Q: What does hybrid DFT (HSE06) give for trigonal Cd1 Co1 Cs1 H6 [#149] (at 3 GPa) (remark: doubtful)?
A: The average electron effective mass is 1.03 mₑ.

Q: What does HISS give for orthorhombic Ba1 Bi2 Pd1 [#63] (remark: without LO-TO splitting)?
A: The maximum zone-center phonon frequency (no LO-TO splitting) is 140 cm⁻¹.

Q: What does PBE+U give for triclinic O9 S3 V2 [#1]?
A: The magnetic moment per atom is 0.00 μB/atom.

Q: What does MACE-MPA-0 (machine-learned potential) give for rhombohedral Co3 Ir1 Ru3 [#160]?
A: The incompressibility is 269 GPa.

Task: estimate the DFT (r2SCAN) result for cubic Al3 Fe2 Ga1 [#227].
Answer: formation energy -0.07 eV/atom

Q: What does WC give for gupeiite (Fe<sub>3</sub>Si)?
A: The mean density of states in a window of roughly ±0.2 eV centred on E<sub>F</sub> is 0.965 states/eV per atom, the Fermi-surface average of v<sub>F</sub> is 1.838 10⁵ m/s, the spin polarization near E<sub>F</sub> is 26.16 % and the maximum atom-resolved spin moment is 2.374 μ_B.
Experiment gives it an ordered moment of 2.15 μB (Cu2MnAl type, for Fe, Fe II site).

Task: estimate the MACE-MPA-0 (machine-learned potential) result for monoclinic Mg2 Mn1 S6 Y2 [#12].
Answer: average volume per atom 21.3 Å3/atom

Q: What does DFT (PBEsol) give for orthorhombic N6 Sb4 Se1 [#58] (at 2 GPa)?
A: The average volume per atom is 15.2 Å3/atom.

Q: What does optB88-vdW give for monoclinic Au5 Cr1 [#12]?
A: The average volume per atom is 17.6 Å3/atom.

Task: estimate the rev-vdW-DF2 result for YHBrI [P-3m1].
Answer: incompressibility 28 GPa

Task: estimate the hybrid DFT (HSE06) result for Ga3Al2P4As [R3m] (+0.5% biaxial strain in the (0001) plane).
Answer: calculated band gap E<sub>g</sub> 1.98 eV

Task: estimate the DFT-LDA result for urea (CH<sub>4</sub>N<sub>2</sub>O) (at 2 GPa).
Answer: directionally averaged hole effective mass (harmonic mean) 3.794 mₑ

Q: What does optB88-vdW give for hexagonal Lu1 Ni1 Pb1 [#186] (at 8 GPa)?
A: The mean density of states in a window of roughly ±0.2 eV centred on E<sub>F</sub> is 0.687 states/eV per atom.

Q: What does DFT (PBEsol) give for Ru2PO5 [I41/amd] (on the lattice of Fe2PO5)?
A: The mean density of states in a window of roughly ±0.4 eV centred on E<sub>F</sub> is 0.192 states/eV per atom.

Q: What does r2SCAN+rVV10 give for Ta2MoS4Se2 [P-6m2] (-1.5% biaxial strain in the (0001) plane)?
A: The average volume per atom is 20.0 Å3/atom.

Q: What does DFT (r2SCAN) give for monoclinic BaBiO<sub>3</sub> [#12] (-1.5% uniaxial strain along [001])?
A: The strain energy is 1.843 meV/atom and the stress along the uniaxial loading direction (positive for tension) is -2.346 GPa.

Task: estimate the DFT (PBEsol) result for cubic Gd1 La6 Se8 [#225] (-3.6% biaxial strain in the (001) plane, other dimensions held).
Answer: calculated band gap E<sub>g</sub> 0.00 eV

Task: estimate the DFT (PBEsol) result for orthorhombic Al1 Pb3 Pd2 [#42].
Answer: elastic Debye temperature θ<sub>D</sub> 188.2 K

Task: estimate the DFT (r2SCAN) result for cubic Sb1 Sn1 V6 [#200].
Answer: theoretical density 7.615 g/cm^3, average distance from each atom to its closest neighbor 2.508 Å, lattice parameter along the a axis 4.920 Å and mean distance d<sub>avg</sub> of the 12 nearest atoms from the Sb site 2.743 Å

Task: estimate the rVV10 result for hexagonal S2 Se2 V1 W1 [#187].
Answer: mean density of states in a window of roughly ±0.2 eV centred on E<sub>F</sub> 0.404 states/eV per atom, spin polarization near E<sub>F</sub> -53.52 %, arithmetic mean of the Voigt and Reuss shear moduli 31.15 GPa, Hill Young's modulus E<sub>H</sub> 77.80 GPa, C11 174.2 GPa and C12 42.24 GPa

Task: estimate the PET-OMat-S (machine-learned potential) result for monoclinic Ag1 Sr2 Tl1 [#11] (remark: doubtful: it relaxed to a cell whose proportions differ from the given one's by over 8%).
Answer: average volume per atom 34.9 Å3/atom

Task: estimate the HISS result for monoclinic C<sub>3</sub>H<sub>3</sub>BrN<sub>2</sub>O<sub>3</sub> [#11] (-1% biaxial strain in the (001) plane).
Answer: calculated band gap E<sub>g</sub> 4.65 eV

Q: What does PBEsol+DMFT give for tetragonal Co5 Mn4 [#139] (+1.2% uniaxial strain along [100])?
A: The calculated band gap E<sub>g</sub> is 0.00 eV.

Task: estimate the hybrid DFT (HSE06) result for rhombohedral Nb5 W2 [#166].
Answer: formation energy -0.02 eV/atom

Q: What does GFN1-xTB (tight binding) give for triclinic Pt8 S7 Se1 [#1] (-1.6% uniaxial strain along [010]) (remark: doubtful: the gap is so narrow that the bands may be crossed or inverted)?
A: The calculated band gap E<sub>g</sub> is 0.14 eV.

Q: What does DFT (PBEsol) give for rhombohedral Ge3 S4 Zn1 [#166]?
A: The C44 is 28.69 GPa, the Hill-averaged Poisson ratio is 0.319, the polycrystalline longitudinal elastic wave velocity v<sub>l</sub> is 5.057 km/s, the S-wave velocity of the polycrystalline material is 2.606 km/s and the elastic Debye temperature θ<sub>D</sub> is 330.1 K.

Q: What does AM05 give for TiOF2 [C2/c]?
A: The average volume per atom is 12.8 Å3/atom.

Q: What does hybrid DFT (HSE06) give for YNiAl4Sn2 [R-3m]?
A: The formation energy is -0.40 eV/atom.

Q: What does optB88-vdW give for trigonal Hf1 Se4 Sn1 [#164] (+1% biaxial strain in the (0001) plane) (remark: without LO-TO splitting)?
A: The maximum zone-center phonon frequency (no LO-TO splitting) is 241 cm⁻¹.

Q: What does hybrid DFT (HSE06) give for hexagonal Ag1 Au5 [#189] (remark: doubtful: it includes the strain energy of another functional's geometry)?
A: The formation energy is -0.01 eV/atom.

Task: estimate the HSE06+D3(BJ) result for monoclinic C<sub>10</sub>H<sub>10</sub>I<sub>4</sub>N<sub>2</sub>Zn [#14] (remark: doubtful: the cell isn't fully relaxed).
Answer: calculated lowest direct bandgap 2.125 eV and directionally averaged hole effective mass (harmonic mean) 6.024 mₑ

Q: What does rVV10 give for Pb3GeSe4 [C2/m]?
A: The formation energy is -0.32 eV/atom.